Computed values

At the scalar-relativistic LDA level, a two-atom system of uncharged Sn and Te in free space (lowest electronic state found, head-on collision, by centre-of-mass energy) (remark: not checked against measurements) shows a minimum interatomic separation R_min in a collision at 1000 eV of 0.734 Å and a minimum interatomic separation R_min in a collision at 3000 eV of 0.529 Å.
At the DFT (r2SCAN) level, an O atom (bonded to 1 In and 2 Ga; 2.90 Å from the defect) at an O vacancy (charge 0; the missing O was bonded to 1 In and 2 Ga; nearest metals In at 1.7 Å, Ga at 1.8 Å, Ga at 2.5 Å, Ga at 3.3 Å and In at 3.4 Å) in amorphous In-Ga oxide (In:Ga = 2:1) (remark: not checked against measurements; a learned potential made the glass; includes a lasting rearrangement of the glass; with the core hole its sign may differ) shows an O 1s BE shift (initial state only) vs. mean O BE of the defect-free film of 0.08 eV and a ΔEB(O 1s, initial state) with respect to the same site in the defect-free cell of 0.03 eV.
At the hybrid DFT (HSE06) level, a F interstitial in zincblende GaP (F4̄3m) shows a nearest-neighbor F-P distance (charge state +1) of 1.69 Å and a nearest-neighbor F-Ga distance (charge state -1) of 2.21 Å.
At the rev-vdW-DF2 level, a bilayer of WSSe (Se-W-S from the bottom) on MoSSe (Se-Mo-S from the bottom) in AbA CbC stacking (sites lettered from the bottom, anions in capitals, strained to a common lattice) (remark: not checked against measurements) shows a ΔV (top vacuum − bottom vacuum) of -1316.1 mV, an ω_shear (rigid layers) of 13.1 1/cm and a rigid-layer LBM frequency of 27.9 1/cm.
At the scalar-relativistic LDA level, a two-atom system of uncharged Sb and Ba in free space (lowest electronic state found, relative to the separate atoms) (remark: not checked against measurements) shows an interatomic potential at 0.8 Å of 775.6 eV, an interatomic potential at 0.9 Å of 495.8 eV, an interatomic potential at 1 Å of 320.6 eV, an interatomic potential at 1.1 Å of 213.7 eV, an interatomic potential at 1.2 Å of 146.3 eV and an interatomic potential at 1.3 Å of 101.8 eV.
According to DFT (LDA), a 3-layer stack of GaS in AbbA BccB AbbA stacking (sites lettered from the bottom, anions in capitals) (remark: not checked against measurements) has a valence band edge referenced to the upper vacuum level of -5.882 eV and an E_CBM − E_vac (top side) of -4.143 eV.
At the rev-vdW-DF2 level, incoming Cl atom adsorbed on Ru(0001) with 23.6 B per nm² already on the surface (1.02 nm² cell) (remark: the surface itself rearranges; the layer has a lower arrangement that the search missed; the search may have missed a lower arrangement of the layer) shows a shortest Cl–B bond length between adsorbate and surface of 1.79 Å.
According to ωB97M-V/SMD//B3LYP-D4, the reaction of Al(OH)F(H₂O)–OAl(OH)₂(H₂O) (model compound for Al₂O₃) with HF and the H₃O⁺ ion that cleaves the Al–O linkage in water (3 further explicit waters, etchant at 1 mol/L, its parts already together, a path on which the metal first binds the new group) (remark: this method missed its lab check; includes the metal's uptake of water; the metal may hold too few waters; forms with a further bridge, which can be much lower, were left out) has a ΔE_elec of the reactant complex vs. separated reactants of -167.6 kJ/mol, an electronic energy change from the isolated reactants to the first TS (aluminum–fluorine bond formation and hydrogen transfer) of -109.5 kJ/mol, a ΔEel of the intermediate vs. separated reactants (scissile bond intact, new non-aqua ligand on the metal) of -188.3 kJ/mol, an electronic energy of the second transition state (Al–O bond breaking) with respect to the isolated reactants of -143.1 kJ/mol and an E_elec(PC) rel. to isolated reactants of -158.1 kJ/mol.
According to DFT (r2SCAN), an O atom (bonded to 1 In and 3 Zn; 2.93 Å from the defect) at an O vacancy holding one H (charge -1; as H on metal; the missing O was bonded to 1 In and 3 Zn; nearest metals Zn at 1.8 Å, Zn at 2.1 Å, In at 2.2 Å, Zn at 2.4 Å and Zn at 3.3 Å) in amorphous In-Zn oxide (In:Zn = 1:1) (remark: such values missed their lab check; a learned potential made the glass; it may ionize in a larger cell; metals trap two of the electrons, and in HSE06 such forms are almost never as stable as charge +1) has a ¹⁷O C_Q of 1.25 MHz and an EFG asymmetry parameter η of 0.65.
According to DFT (r2SCAN), W (Im3̄m) (in tension along [111], other stresses relaxed) has an effective elastic modulus of the slowest sound wave at tensile strain ε = 22.5% of 37.4 GPa.
According to r2SCAN + T-matrix and Boltzmann transport, an O interstitial in ZB GaAs (neutral) (remark: this method missed its lab check; rough, as an atom is too loosely held to be harmonic; its structure depends on the supercell's size) has a threshold defect concentration (10% decrease in lattice thermal conductivity κ_lat, 300 K) of 2.1e+19 cm^-3 and a threshold defect concentration (50% decrease in lattice thermal conductivity κ_lat, 300 K) of 3.1e+20 cm^-3.
At the harmonic transition-state theory on RPBE//rev-vdW-DF2 level, the surface reaction Rh(acac)2(ads) → Rh(acac)(ads) + acac(ads) on Rh(111) (acac: acetylacetonate) (remark: DFT didn't follow the whole path) shows a log10 of the forward rate constant in s⁻¹ at 200 °C of 5.8, a log10 of the forward rate constant in s⁻¹ at 300 °C of 7.3, a log10 of the forward rate constant in s⁻¹ at 400 °C of 8.3 and a log10 of the reverse reaction rate per site in s⁻¹ at unit coverages and 300 °C of 7.4.